First-principles data

According to DFT-HSE06, ZnSO4 (I-4) (remark: or more) has a HSE06 minimum direct CB1–CB2 splitting near the CBM of 3 eV. At the DFT-HSE06 level, ordered Mg0.8Cd0.2O (I4/m) (remark: or more) shows a HSE06 minimum direct CB1–CB2 splitting near the CBM of 3 eV and a minimum vertical separation between the two lowest conduction bands near the CBM (HSE06, up to 5 eV) of 5.00 eV.